Simulation summary

rev-vdW-DF2 predicts that an ordered monolayer of the silanetriol C11H26O4Si (O-H* + R-Si(OH)3 → O-Si(OH)2R* + H2O, R = 11-hydroxyundecyl) on OH-terminated α-quartz SiO₂(0001) with 9.7 geminal OH groups per nm² (molecules packed at 4.87 per nm², 1 to a cell) (remark: the silanes aren't cross-linked; includes a rearrangement of the surface) has a number of gauche bonds in the tails of 0 per cell, a mean number of bonds to the surface of 1 per molecule and a bond length from the molecule's Si to the surface's O of 1.64 Å.
B2GP-PLYP-D3(BJ)//ωB97X-D3(BJ) predicts that the gas-phase dissociative ionization e⁻ + Ru(cod)(CO)2 → Ru(cod)(CO)⁺ + CO + 2 e⁻ (cod: 1,5-cyclooctadiene) (remark: not checked against measurements) has a thermochemical threshold energy at 0 K of 8.49 eV.
LDA on r²SCAN+rVV10 geometries predicts that a free-standing (010) film of 8 cation layers cut from polar orthorhombic (Pca21) ZrO2 (polar axis c, in-plane lattice relaxed, with areas as cut, bare) (remark: not checked against measurements) has a surface energy (mean of both faces) of 1.9 J/m2, an energy relative to the bulk monoclinic (P21/c) phase of 443.6 meV per cation, an energy of the crystal that it was cut from relative to the bulk monoclinic (P21/c) phase of 40.1 meV per cation and a magnitude of the difference between its faces' vacuum levels of 0.00 eV.
PBE0-D3(BJ)//ωB97X-D3(BJ) gives the abstraction RuCl₂(CO)₃(g) + SiH₃(g) → RuCl(CO)₃(g) + SiH₃Cl(g) (remark: the same calculation in ωB97M-V missed its lab check on transition metals' reaction enthalpies) a reaction enthalpy at 298 K of -153.0 kJ/mol.
r²SCAN+rVV10 on rescaled rev-vdW-DF2 geometries gives substitutional Pt at a top-layer Al site of the Al/Co-terminated CoAl(110) surface (remark: the same calculation in rev-vdW-DF2 missed its lab check on pure metals; the slab may have a lower magnetic state) a substitution energy (Pt taken from solid Pt, Al returned to solid Al) of 1.27 eV.
optB88-vdW//rev-vdW-DF2 gives SiHOH* → SiOH* + H* on Mo(110) (remark: the same calculation in rev-vdW-DF2 missed its lab check) an activation barrier from the adsorbed reactant of 0.04 eV.
scalar-relativistic ωB97M-V gives a neutral Co atom interacting with a neutral Ni atom in vacuum (pair energy minus the sum of the isolated-atom energies, lowest state found) (remark: not checked against measurements) an interaction energy (0.25 Å apart) of 8059.0 eV, an interaction energy (0.3 Å apart) of 5209.4 eV, an interaction energy (0.35 Å apart) of 3554.6 eV, an interaction energy (0.4 Å apart) of 2476.0 eV, an interaction energy (0.45 Å apart) of 1691.8 eV and an interaction energy (0.5 Å apart) of 1177.9 eV.
RPBE + defect scattering theory predicts that Ti_Al in Al₃Zr (I4/mmm) (4e sublattice of Al, Strukturbericht D0_23) (remark: not checked against measurements) has a residual resistivity in the dilute limit (averaged over directions) of 25.1 μΩ cm per at.%.
detailed balance with unit sticking on r²SCAN+rVV10//rev-vdW-DF2 predicts that MoOCl on a tetragonal MoSi₂(110) surface terminated by both Mo and Si atoms (remark: the same calculation in rev-vdW-DF2 missed its lab check on binding energies) has a log10 of the desorption rate constant in s⁻¹ (200 °C) of -37.3, a log10 of the desorption rate constant in s⁻¹ (300 °C) of -27.6 and a log10 of the desorption rate constant in s⁻¹ (400 °C) of -20.7.
ωB97X-D3(BJ) predicts that the transition state of the gas-phase oxygen transfer Ru(PhEt) + N2O → RuO(PhEt) + N2 (triplet path, step 2 of 2; PhEt: ethylbenzene) has a N-O distance (bond that the reaction breaks) of 1.55 Å, a N-O Mayer bond order (bond that the reaction breaks) of 0.76, a Ru-O distance (bond that the reaction forms) of 1.98 Å and a Ru-O Mayer bond order (bond that the reaction forms) of 0.65.
DFT (PBEsol) predicts that H_O in c-In₂O₃ (defect charge of +1) (remark: rough, as an atom is too loosely held to be harmonic) has a stretching force constant between H and In (the nearest In) of 0.9 eV/Å², a stretching force constant between H and In (the 2nd nearest In) of 0.0 eV/Å², a stretching force constant between H and In (the 3rd nearest In) of -0.4 eV/Å² and a stretching force constant between H and In (the 4th nearest In) of -0.8 eV/Å².
r²SCAN+rVV10 gives a surface Al atom (bonded to 3 O, and to Cl of the adsorbate; 0.4 Å above the adsorbate-free surface's top heavy atom; one of 3 alike) beside intact adsorbed TiCl4 on pristine α-Al₂O₃(0001) (surface coverage 0.73 nm⁻²) (remark: partly dissociated, with a bond stretched by over 18%) a shortest bond length Al-O of 1.70 Å, a longest bond length Al-O of 1.82 Å and a bond length Al-Cl (to the adsorbate) of 2.24 Å.
PBEsol ΔSCF on r²SCAN+rVV10 geometries gives a surface Ru atom (bonded to 6 Al and 4 Ru, and to C and Mg of the adsorbate; 0.2 Å above the adsorbate-free surface's top heavy atom; one of 2 alike) beside intact adsorbed MgCp2 on bare RuAl(110) (coverage 1.00 per nm²) (remark: its lab check passed, but had no case like this; partly dissociated, with a bond stretched by over 18%; its calibration, in a metal, may not carry over; at best metastable, as a reacted form is lower) a core-level Ru 3d5/2 binding energy (from the Fermi level, calibrated to one measured line) of 278.82 eV.
scalar-relativistic ωB97M-V predicts that a neutral Sc atom interacting with a neutral Zr atom in vacuum (lowest-lying state found, unrestricted orbitals) (remark: unlike r2SCAN's) has a net number of unpaired spins (1.4 Å apart) of 1 and a net number of unpaired spins (2.2 Å apart) of 1.
scalar-relativistic MP2 gives a neutral Ti atom interacting with a neutral Cd atom in vacuum (pair energy minus the sum of the isolated-atom energies, lowest state found) (remark: not checked against measurements) an interaction energy (2.2 Å apart) of 1.511 eV, an interaction energy (2.4 Å apart) of 0.707 eV and an interaction energy (2.6 Å apart) of 0.382 eV.
PBEsol+SOC + Landauer transport gives the (101̄2) twin boundary of TaN with the WC structure (remark: the same calculation in r2SCAN missed its lab check on pure metals' clean boundaries; sensitive to the cell, as the crystal has few channels; may not be converged) a specific resistance of 384 fΩ m², a mean electron reflection probability of 85.6 % and a Landauer conductance per area of 0.002229 ×10¹⁵ S/m².